Simulation summary

We ran ωB97M-V//ωB97X-D3(BJ) on the gas-phase dissociative electron attachment e⁻ + Mo(C2Me2)(CO)5 → Mo(CO)5⁻ + MeC≡CMe (C2Me2: 2-butyne) (remark: not checked against measurements) and found that its 0 K thermochemical limit for the reaction is -0.68 eV. We ran ωB97M-V//ωB97X-D3(BJ) on the gas-phase ion-pair formation e⁻ + PH2(hmds) → PH(hmds)⁺ + H⁻ + e⁻ (hmds: bis(trimethylsilyl)amido) (remark: not checked against measurements) and found that its 0 K thermochemical limit for the reaction is 8.77 eV. When the gas-phase dissociative ionization e⁻ + RhCp(vtms)(CO) → Rh(vtms)(CO)⁺ (rearranged) + Cp + 2 e⁻ (vtms: vinyltrimethylsilane) is calculated with B2GP-PLYP-D3(BJ)//ωB97X-D3(BJ) (remark: not checked against measurements), the 0 K thermochemical limit for the reaction is 10.34 eV. We ran ωB97M-V//ωB97X-D3(BJ) on the gas-phase dissociative ionization e⁻ + AsMe2(SiMe3) → AsMe(SiMe3) + CH3⁺ + 2 e⁻ (remark: not checked against measurements) and found that its 0 K thermochemical limit for the reaction is 12.41 eV. We ran ωB97M-V//ωB97X-D3(BJ) on the gas-phase dissociative ionization e⁻ + TeCl(OSiMe3) → TeCl⁺ + OSiMe3 + 2 e⁻ (remark: not checked against measurements) and found that its 0 K thermochemical limit for the reaction is 11.68 eV. When the gas-phase ion-pair formation e⁻ + MnCp(CO)(NH3) → MnCp(CO)⁻ + NH3⁺ + e⁻ is calculated with PBE0-D3(BJ)//ωB97X-D3(BJ) (remark: not checked against measurements; a ground state's spin is unsure), the 0 K thermochemical limit for the reaction is 9.85 eV. We ran r2SCAN-D4//ωB97X-D3(BJ) on the gas-phase dissociative electron attachment e⁻ + YH(tBu)2 → Y(tBu)2⁻ (rearranged) + H (remark: not checked against measurements) and found that its 0 K thermochemical limit for the reaction is 2.31 eV. When the gas-phase ion-pair formation e⁻ + AsMe2(tBu) → AsMe(tBu)⁺ + CH3⁻ + e⁻ is calculated with CCSD(T)//ωB97X-D3(BJ) (remark: not checked against measurements), the 0 K thermochemical limit for the reaction is 10.10 eV. We ran ωB97M-V//ωB97X-D3(BJ) on the gas-phase dissociative ionization e⁻ + Ti(C5Me5)H3 → Ti(C5Me5)H2⁺ + H + 2 e⁻ (remark: not checked against measurements) and found that its 0 K thermochemical limit for the reaction is 8.95 eV. When the gas-phase dissociative ionization e⁻ + SiH3(NMe2) → SiH3 + NMe2⁺ (rearranged) + 2 e⁻ is calculated with r2SCAN-D4//ωB97X-D3(BJ) (remark: not checked against measurements), the 0 K thermochemical limit for the reaction is 9.43 eV. When the gas-phase dissociative ionization e⁻ + LaCl3(NHMe2) → LaCl2(NHMe2)⁺ + Cl + 2 e⁻ is calculated with CCSD(T)//ωB97X-D3(BJ) (remark: not checked against measurements), the 0 K thermochemical limit for the reaction is 10.65 eV. We ran CCSD(T)//ωB97X-D3(BJ) on electron-impact ion-pair formation from gas-phase W(CO)3(N2) producing W(CO)3⁻ and N2⁺ (remark: not checked against measurements) and found that its 0 K thermochemical limit for the reaction is 14.59 eV. When the gas-phase ion-pair formation e⁻ + c-C4H3F5 → C4H2F5⁺ (SMILES FC1[CH]C(F)(F)C1(F)F) (rearranged) + H⁻ + e⁻ (parent molecule: 1,1,2,2,3-pentafluorocyclobutane) is calculated with CCSD(T)//ωB97X-D3(BJ) (remark: not checked against measurements), the 0 K thermochemical limit for the reaction is 11.86 eV. When the gas-phase dissociative electron attachment e⁻ + In(NH2)(NHtBu)2 → In(NHtBu)2 + NH2⁻ is calculated with r2SCAN-D4//ωB97X-D3(BJ) (remark: not checked against measurements), the 0 K thermochemical limit for the reaction is 2.18 eV. When the gas-phase dissociative electron attachment e⁻ + Fe(CO)4(N2) → Fe(CO)4⁻ + N2 is calculated with PBE0-D3(BJ)//ωB97X-D3(BJ) (remark: not checked against measurements; the double hybrid and the other functionals disagree), the 0 K thermochemical limit for the reaction is -1.71 eV. We ran PBE0-D3(BJ)//ωB97X-D3(BJ) on the gas-phase dissociative electron attachment e⁻ + YCp2Br → YCpBr⁻ + Cp (remark: not checked against measurements) and found that its 0 K thermochemical limit for the reaction is 3.63 eV.